Calculated properties

r2SCAN+rVV10 run on dysprosium-doped GaN, hexagonal BN-like polymorph with planarity enforced, 8.33% cation-site doping, zero external stress, random alloy modelled by one Ga44Dy4N48 SQS finished: volume per cation site = 23.10 Å³, c/a ratio = 1.401
ωB97M-V//ωB97X-D3(BJ) run on gaseous Co(CO)2(NO)(CNMe), name: dicarbonyl(methyl isocyanide)(nitrosyl)cobalt (remark: spin-contaminated) finished: vertical ionization energy = 7.29 eV
transition-state theory on CCSD(T)//PBE0-D3(BJ) run on the gas-phase reaction Ga(OEt)3 + NH3 → Ga(NH2)(OEt)2 + EtOH (remark: not checked against measurements; the saddle lies below the separated products; the reactants first form a complex; the barrier from the reactants' complex may be much higher) finished: log10 of the rate per molecule in s⁻¹ under 100 Pa of the co-reactant (200 °C) = 4.6, log10 of the rate per molecule in s⁻¹ under 100 Pa of the co-reactant (300 °C) = 4.2, log10 of the rate per molecule in s⁻¹ under 100 Pa of the co-reactant (400 °C) = 4.0
rev-vdW-DF2 on r2SCAN+rVV10 geometries run on hydrogen-free a-SiOC containing 9 at.% carbon (Si42C10O64 cell), reaction Si-O + NH3 → Si-NH2 + H-O of one molecule with one Si-O bond, attack on Si bonded to 3 O and 1 C, cleaving one typical 1.66 Å bond to O that bridges 2 Si at 129° (remark: barely checked against measurements; the glass is a bond-switching model; other bonds change too; probably about 0.2 eV too low, to judge by coupled cluster on molecules; includes the molecule's move from another atom, where it may react more easily) finished: activation barrier (from the molecule's lowest state beside the bond) = 2.06 eV
ωB97M-V//ωB97X-D3(BJ) run on gas-phase dissociation Hacnac⁻ → CH3NHC(CH)CH3 + CH3CO⁻, parent molecule: 4-methylamino-3-penten-2-one (remark: not checked against measurements; more diffuse functions might bind the anion more; the ion is at best metastable; a dipole-bound anion wouldn't show in this basis) finished: dissociation energy at 0 K = 3.79 eV
optB88-vdW//r2SCAN+rVV10 run on clean molybdenum (110) surface, bis(cyclopentadienyl)dihydridomolybdenum adsorbed on a full inhibitor layer of bis(dimethylamino)dimethylsilane (bound by SiMe2(NMe2)2 → SiC6H17N2* + ½ H2; 2.0 per nm²), 1.54 nm² surface unit cell (remark: not checked against measurements) finished: molecular adsorption energy (negative if bound) = -0.84 eV
PBEsol at r2SCAN's lattice run on hexagonal gallium nitride, Si-Li pair (SiGa–LiGa), charge -1, Cs symmetry, local vibrational mode: the highest of 5 found about its light atoms, mainly a stretch of N-Si (remark: further local modes may be missing) finished: harmonic wavenumber = 853 cm-1
HSE run on beta-MoSi2 [P6222], interstitial Li, with the pure elements as reservoirs (remark: an unsure finite-size correction; a lower state may be missing; not checked against measurements) finished: formation energy with Fermi level in mid gap = 4.33 eV, most stable charge with Fermi level in mid gap = 1 e, formation energy with Fermi level at valence band top (charge +1) = 4.06 eV
RPBE on rescaled r2SCAN geometries run on vanadium disilicide (VSi2) [P6_222], isolated [2-1-10] nanowire with a diameter of 0.65 nm, made, wire stoichiometry V4Si8, 12 atoms in the 1D unit cell (remark: partly reconstructed from the ideal cut; functionals differ widely on its moments) finished: density of states at the Fermi level = 0.667 states/(eV atom)
HSE06 (partly with r2SCAN force constants) + T-matrix and Boltzmann transport run on alpha-Ga2O3 [R-3c], F on O's site, charge +1, no free-carrier scattering, 1e20 defects/cm³, 300 K, relaxation-time approximation (remark: the same calculation in r2SCAN missed its lab check on dopants that give free carriers; the defect's scattering is probably a little low) finished: phonon frequency (below which 50% of the heat is carried) = 2.6 THz, phonon mean free path (below which 50% of the heat is carried) = 60 nm
r²SCAN run on 4H-SiC [P63mc], interstitial C next to interstitial N, 4H polytype, charge -1, C1 symmetry, local vibrational mode: the highest of 7, shared by the defect's N and C finished: share of the mode's kinetic energy (on the defect's N) = 0.47, share of the mode's kinetic energy (on the defect's C) = 0.30, share of the mode's kinetic energy (on a C 1.45 Å from the defect's N) = 0.07, share of the mode's kinetic energy (on a C 1.51 Å from the defect's C) = 0.07, share of the mode's kinetic energy (on a Si 1.65 Å from the defect's N) = 0.04, share of the mode's kinetic energy (on a Si 1.71 Å from the defect's N) = 0.04
ωB97M-V/C-PCM//B3LYP-D4 run on aq. H2O2 oxidation of GeH(GeH3)(SiH3)-SiH3 (Ge-Si bond, SiGe cluster model), reactants plus 3 explicit H2O, etchant conc. 1 M, multistep oxidative route (remark: this method missed its lab check) finished: Gibbs energy of the reactant complex relative to the separated reactants (25 °C) = 42.1 kJ/mol, Gibbs energy of the intermediate relative to the separated reactants (with the bond broken and nothing in its place, 25 °C) = 110.2 kJ/mol, Gibbs energy of the second transition state relative to the separated reactants (Ge-O forms and O-O breaks, 25 °C) = 131.0 kJ/mol, Gibbs energy of the product complex relative to the separated reactants (25 °C) = -375.5 kJ/mol
HSE06 ΔSCF on r2SCAN geometries run on CuAu-type InGaAs2, S substituting for As (SAs), In and Ga in alternate (001) planes (the real alloy is mostly random), charge +1, atom: In with 3 As at 2.61 to 2.62 Å and 1 S at 2.66 Å, 2.7 Å from the defect (remark: such values missed their lab check, which had only other elements; one k-point can split like atoms by about 0.3 eV) finished: core-level In 3d binding-energy shift (relative to the perfect crystal) = 0.58 eV
transition-state theory on r2SCAN+rVV10 run on bare TiN(100), reaction [C5H7O2]* + Mo(PhEt)2 → [C5H7O2]Mo(PhEt)* + PhEt (Mo(PhEt)2 = bis(ethylbenzene)molybdenum) at a full inhibitor layer of acetylacetone (enol) (bound by Hacac → C5H7O2* + ½ H2; 3.4 per nm²), less one molecule per cell,, 1.78 nm² cell, gas at 10 Pa (remark: not checked against measurements; from a constrained structure, not a true saddle; its electronic state is in doubt; with estimated vibrations) finished: log10 of the net rate per site in s⁻¹, ignoring competing reactions (150 °C) = -29.5, log10 of the net rate per site in s⁻¹, ignoring competing reactions (250 °C) = -24.2, log10 of the net rate per site in s⁻¹, ignoring competing reactions (350 °C) = -20.6
ωB97M-V/SMD//B3LYP-D4 run on aqueous cleavage of the Si-C bond of Si(OH)3-CH2OH (a cluster model of a low-k film, as made or after a plasma) by HF2⁻, 3 added explicit waters, c(etchant) = 1 mol/L, along the associative path (remark: this method missed its lab check) finished: Gibbs energy of the reactant complex relative to the separated reactants (25 °C) = 20.6 kJ/mol, Gibbs energy of the first transition state relative to the separated reactants (Si-F forms, 25 °C) = 46.1 kJ/mol, Gibbs energy of the intermediate relative to the separated reactants (adduct, 25 °C) = 21.6 kJ/mol, Gibbs energy of the second transition state relative to the separated reactants (Si-C breaks and H transfer, 25 °C) = 134.0 kJ/mol, Gibbs energy of the product complex relative to the separated reactants (25 °C) = -111.8 kJ/mol
r2SCAN+rVV10 run on hydrogenated amorphous SiCN with 39 atomic percent hydrogen (simulated as Si36N22C28H54), reaction Si-CH3 + NH3 → Si-NH2 + CH4 of one molecule with one Si-CH3 bond, one bond chosen as representative, 1.87 Å long, coordination 2 N + 2 C at the attacked Si and 3 H + 1 Si at the leaving C, angles to the bond at that C 110°, 111°, 113° (remark: not checked against measurements; the glass is a bond-switching model) finished: energy of the molecule beside the bond before it reacts (relative to the free gas and the empty glass) = 0.26 eV
ωB97M-V with measured sublimation enthalpies and rev-vdW-DF2's formation energy of the solid run on reaction Cu(acac)2(g) + 2 [AlCl3]2(g) + 4 H2(g) → CuAl2(s) + 2 Al(acac)Cl2(g) + 8 HCl(g), acac: acetylacetonate (remark: this method missed its lab check) finished: reaction enthalpy at 298 K = 4.90 eV
transition-state theory with Eckart tunneling on ωB97M-V//ωB97X-D3(BJ) run on gas-phase reaction WF6 + Si(CH3)(OSiH3)3 → W(CH3)F5 + SiF(OSiH3)3, second reactant: a molecular model of a methyl; surface modeled: a low-k organosilicate (remark: not checked against measurements) finished: log10 of the reaction probability per collision (100 °C, high-pressure limit) = -36.9, log10 of the reaction probability per collision (200 °C, high-pressure limit) = -30.5, log10 of the reaction probability per collision (300 °C, high-pressure limit) = -26.4, log10 of the reaction probability per collision (400 °C, high-pressure limit) = -23.4
r2SCAN+rVV10 run on a shorted capacitor of tetragonal (P4mm) PbTiO3 (001) between V(001) electrodes, 17 cation planes thick, ending in PbO, bcc V strained to fit the film, abrupt single-domain model, planes counted from the interface that the polarization points away from (remark: not checked against measurements; the electrode is strained by up to 7.9%) finished: out-of-plane polar cation-anion offset in cation plane 7 = 0.51 Å, out-of-plane polar cation-anion offset in cation plane 8 = 0.36 Å, out-of-plane polar cation-anion offset in cation plane 9 = 0.51 Å, out-of-plane polar cation-anion offset in cation plane 10 = 0.36 Å, out-of-plane polar cation-anion offset in cation plane 11 = 0.50 Å, out-of-plane polar cation-anion offset in cation plane 12 = 0.36 Å
rev-vdW-DF2//r2SCAN+rVV10 run on α-cristobalite SiO2(101) with 4.9 single silanols per nm², reaction O-AlMe2* + N2H4 → O-AlMe(NHNH2)* + CH4 (co-reactant's ligand exchange; following O-H* + AlMe3 → O-AlMe2* + CH4; the grafted Al is bonded to one O and one OH of the surface), 1.63 nm² cell (remark: r2SCAN+rVV10 missed its lab check on barriers) finished: activation barrier (from the adsorbed state) = 0.80 eV, transition-state energy (relative to the separated reactants) = -0.27 eV, reverse barrier (from the adsorbed products) = 0.45 eV
PBEsol + transition-state theory with r2SCAN vibrations run on Zr2Si [I4/mcm], Zr on Si's site paired with one Si vacancy (remark: the same calculation in r2SCAN missed its lab check on diffusion in compounds; a lower path may exist) finished: log10 of the defect's own diffusion coefficient in cm²/s at 300 °C (in the basal plane) = -45.5
PBE0-D3(BJ)//ωB97X-D3(BJ) run on the gas-phase dissociative ionization e⁻ + BF2(OH) → BF2 + OH⁺ + 2 e⁻ (remark: not checked against measurements) finished: thermochemical threshold energy at 0 K = 19.22 eV
RPBE run on adsorbed Ti 3-mer on O-modified Ru(0001) (2×2 adlayer, θ = 1/4, hcp threefold sites), lowest-energy isomer located, incl. any surface reaction (remark: the same calculation in r2SCAN+rVV10 missed its lab check; it reacts with the surface, and a lower structure may well be missing) finished: binding energy per atom against isolated adatoms (positive if bound) = 1.06 eV, energy per atom relative to the bulk metal = -2.58 eV, binding energy per atom against free atoms (positive if bound) = 7.39 eV
transition-state theory with Eckart tunneling on ωB97M-V//ωB97X-D3(BJ) run on gas-phase reaction Si(CH3)2(N(CH3)2)2 + Si(NH2)4 → Si(CH3)2(NH2)(N(CH3)2) + Si(NH2)3(N(CH3)2), second reactant: a molecular model of an amino group; surface modeled: silicon nitride (remark: not checked against measurements; one step's saddle wasn't found in DFT) finished: log10 of the rate constant in cm³ molecule⁻¹ s⁻¹ (100 °C, high-pressure limit) = -32.7, log10 of the rate constant in cm³ molecule⁻¹ s⁻¹ (200 °C, high-pressure limit) = -29.4, log10 of the rate constant in cm³ molecule⁻¹ s⁻¹ (300 °C, high-pressure limit) = -27.1, log10 of the rate constant in cm³ molecule⁻¹ s⁻¹ (400 °C, high-pressure limit) = -25.5
r²SCAN run on amorphous InGaZnO4 of low density (4.75 g/cm³), Ga atom (bonded to 4 O at 1.80 to 1.85 Å), defect-free, quenched sample 3 (remark: such values missed their lab check; a learned potential made the glass) finished: quadrupole coupling C_Q of ⁷¹Ga = 15.3 MHz, field-gradient asymmetry η = 0.59
r²SCAN run on zinc-blende SiGe [F-43m], O-F pair (O_{i}–F_{i}), an ordered alloy, charge -1, Cs symmetry, local vibrational mode: the 5th highest of 7 found about its light atoms, in a phonon gap (remark: the defect has a further local mode, which wasn't calculated) finished: share of the mode's kinetic energy (on the defect's F) = 0.42, share of the mode's kinetic energy (on a Si 1.63 Å from the defect's O) = 0.32, share of the mode's kinetic energy (on a nearby Ge) = 0.11, share of the mode's kinetic energy (on a Ge 1.81 Å from the defect's O) = 0.03, angle of the motion from a ⟨110⟩ direction (for the defect's F) = 18 degrees
ωB97M-V//r2SCAN+rVV10 run on BF3 on a Si(100)-(2×1) slab whose dimers each hold one OH and one H, with all OH on the same side of the row, adsorbed as the whole molecule, 0.85 per square nanometre (remark: not checked against measurements) finished: adsorption energy (negative if bound) = -0.94 eV
ωB97M-V//ωB97X-D3(BJ) run on gas-phase dissociation GaMe2(NH2)⁻ → GaMe(NH2)⁻ + CH3 (remark: not checked against measurements; the ion is at best metastable) finished: dissociation energy at 0 K = 1.77 eV
DD-RSH-CAM run on indium aluminum nitride InAl7N8 [Cm], Mg substituting for In (MgIn), alloy with an ordered atomic arrangement (remark: this method missed its lab check) finished: transition level above valence band (0/-1) = 1.25 eV, transition level below conduction band (0/-1) = 3.98 eV
GGA-PBEsol run on rutile TiO2, (111) film clamped to the lattice of RhO2, space group C2/m, the ideal rutile cell's axes a ≤ b (remark: the same calculation in PBEsol on the r2SCAN+rVV10 structure missed its lab check; its symmetry isn't settled) finished: optical permittivity along a = 7.21, optical permittivity along b = 7.21, optical permittivity along c = 8.53
HSE06 on r2SCAN geometries run on In-Zn-O in the amorphous phase (In:Zn at. ratio 1:2), O atom (bonded to 4 Zn; 3.77 Å from the defect) at an O vacancy (charge +2; the missing O was bonded to 1 In and 3 Zn; nearest metals Zn at 2.0 Å, Zn at 2.2 Å, In at 2.4 Å, Zn at 2.7 Å and Zn at 3.3 Å) (remark: such values missed their lab check; a learned potential made the glass; includes a lasting rearrangement of the glass) finished: quadrupole coupling C_Q of ¹⁷O = 2.58 MHz
r2SCAN+rVV10 run on GaN (wurtzite), Sc content 16.7% of cation sites, zero external stress, random alloy modelled by one Ga40Sc8N48 SQS finished: volume per cation site = 23.54 Å³, c/a ratio = 1.606, mean internal parameter u = 0.3805